DFT results

## rearranged form of bare monoclinic HfO2(001), then modified (added HCl: 0.9 per nm²), recoil ejection of Hf from the surface, kick along the outward normal to the Hf atom, which has 5 Hf-O and 1 Hf-Cl bonds to the surface and lies 1.97 Å below the highest atom, 1.06 nm² cell at 0 K, one trajectory after a recoil of 17.58 eV, the departing fragment being the kicked atoms with any ligands that hung on them, less any that have broken away
r2SCAN molecular dynamics results
remark: may be off, as the trajectory didn't conserve energy well
rise of the leaving fragment at t = 11.8 fs: 0.51 Å
rise of the leaving fragment at t = 25.3 fs: 1.04 Å
rise of the leaving fragment at t = 38.8 fs: 1.53 Å
rise of the leaving fragment at t = 53.8 fs: 2.03 Å
rise of the leaving fragment at t = 68.8 fs: 2.50 Å
rise of the leaving fragment at t = 88.3 fs: 3.01 Å

## cyclo-CH2CH2CH2CH2CH_ads at the Al/Ru-terminated RuAl(110) surface
optB88-vdW//rev-vdW-DF2 results
remark: the same calculation in rev-vdW-DF2 missed its lab check
ΔEf [CH4(g)/H2(g) reference]: 3.32 eV

## H interstitial near the Al2O3–Si(001) interface, 7.9 Å into the Si from interface 2, the lower (001) face of Si against Al2O3, bonded to 2 Si at charge +1, bonded to 1 Si at charge -1, Fermi level at the VBM of Si, against H2 molecules
HISS results
remark: one site in one model; its depth differs with its charge; not checked against measurements
defect formation energy in charge state +1: 0.71 eV

## HCOOH adsorbed on Ru(10-15) precovered with 5.9 C2H5 per nm², 1.35 nm² cell
optB88-vdW//rev-vdW-DF2 results
remark: the same calculation in rev-vdW-DF2 missed its lab check on clean surfaces; the layer rearranges into a higher form than its reference, and a lower one may exist; the layer has a lower arrangement that the search missed; the search may have missed a lower arrangement of the layer
surface binding energy of the adsorbate, Eb (negative if bound): -0.48 eV